We ran r2SCAN on YHfZr<sub>7</sub>Al<sub>3</sub> (#38) and found that its density is 6.38 g/cm³, its energy above competing phases is 54 meV/atom, its cohesive energy is 5.35 eV/atom and its states at Fermi level is 0.89 per eV per atom.
We ran r2SCAN on YSc2B6 (P6/mmm) and found that its shear modulus is 187 GPa and its Young's modulus is 420 GPa.
We ran HSE06 + spin-orbit coupling on the interface of Ge<sub>0.78125</sub>Si<sub>0.21875</sub> with Sn<sub>0.0625</sub>Si<sub>0.9375</sub>, strained to Si (001) and found that its electron barrier from the first layer into the second is -0.311 eV, its hole barrier from the first layer into the second is 0.567 eV, its theoretical first layer's gap is 0.590 eV and its theoretical second layer's gap is 0.846 eV.
When cubic Gd<sub>2</sub>O<sub>3</sub>(110) on a cubic Cu<sub>3</sub>NbSe<sub>4</sub>(110) substrate is calculated with r²SCAN+rVV10, the work of separation is 1.01 J/m², the shortest distance across is 1.85 Å and the interface dipole is -1.06 eV.
When the BeZnGa<sub>4</sub>SnGeP<sub>8</sub> (110) surface (#31) is calculated with r2SCAN, the surface energy is 0.79 J/m².
We ran r²SCAN+rVV10 on cubic HfRu(110) on a tetragonal ZnF<sub>2</sub>(100) substrate and found that its shortest distance across is 2.20 Å and its interface dipole is -0.917 eV.
When cubic Co<sub>2</sub>MnGe(100) on an orthorhombic SrZrO<sub>3</sub>(010) substrate is calculated with r²SCAN+rVV10 (remark: this method failed a lab check: work of separation), the work of separation is 2.56 J/m².
We ran HSE06 + spin-orbit coupling on the interface of In<sub>0.4375</sub>Ga<sub>0.5625</sub>As<sub>0.4375</sub>Sb<sub>0.5625</sub> with In<sub>0.125</sub>Al<sub>0.5</sub>Ga<sub>0.375</sub>As<sub>0.5</sub>Sb<sub>0.5</sub>, strained to InAs (001) and found that its electron barrier from the first layer into the second is 0.556 eV, its hole barrier from the first layer into the second is 0.195 eV, its theoretical first layer's gap is 0.307 eV and its theoretical second layer's gap is 1.06 eV.
When the W(110)/lithium niobate-type LiTaO<sub>3</sub>(10−10) interface is calculated with r²SCAN+rVV10 (remark: this method failed a lab check: a work of adhesion's change between two substrates), the work of separation is 1.81 J/m², the work of adhesion (at most twice the metal's surface energy) is 1.81 J/m² and the contact angle is 122 degrees.
We ran HSE06 on MgInF<sub>3</sub> (#221) and found that its theoretical band gap is 3.67 eV.
We ran r²SCAN+rVV10 on hexagonal CdS(10-10) on a tetragonal MgSiAs<sub>2</sub>(110) substrate and found that its work of separation is 0.671 J/m², its shortest distance across is 2.29 Å and its interface dipole is 0.348 eV.
We ran r²SCAN+rVV10 on cubic Pt(111) on a hexagonal ZrB<sub>2</sub>(11-20) substrate, fit 4 and found that its work of separation is 5.21 J/m², its shortest distance across is 2.18 Å and its contact potential is 1.75 eV.
When the Y<sub>3</sub>Ge<sub>5</sub>/Ge(111) metal-semiconductor junction is calculated with r2SCAN, the interface energy is 0.332 J/m².
When the CuPd(110)/Pb-terminated tetragonal perovskite-type PbTiO<sub>3</sub>(100) interface is calculated with r²SCAN+rVV10 with HSE06 band edges, the electron barrier is 1.55 eV.
When MgTa<sub>4</sub>N<sub>3</sub> (#166) is calculated with r2SCAN, the volume is 12.5 Å³ per atom.
When YRe<sub>4</sub>Si<sub>2</sub> (#136) is calculated with r2SCAN, the theoretical band gap is 0.00 eV.